DFT results

We ran DD-RSH-CAM on Mg on the Pr site (Mg_Pr) in praseodymium indate perovskite (remark: 4f levels left out) and found that its transition level above valence band (+1/-1) is 1.48 eV and its transition level below conduction band (+1/-1) is 3.77 eV.
When N on the Se site (N_Se) in stannite CdAg2GeSe4 is calculated with DD-RSH-CAM, the transition level above valence band (0/-1) is 0.46 eV and the transition level below conduction band (0/-1) is 0.73 eV.
We ran HSE06 hybrid DFT on C on the N site paired with Mg on the Al site (C_N–Mg_Al) in aluminium nitride and found that its transition level above valence band (0/-1) is 1.28 eV, its transition level below conduction band (0/-1) is 4.32 eV, its transition level above valence band (-1/-2) is 3.07 eV and its transition level below conduction band (-1/-2) is 2.53 eV.
We ran r²SCAN with HSE06 band edges on As on S's site in ZnGaAsS (R3m) and found that its transition level above valence band (0/-1) is 0.04 eV and its transition level below conduction band (0/-1) is 1.87 eV.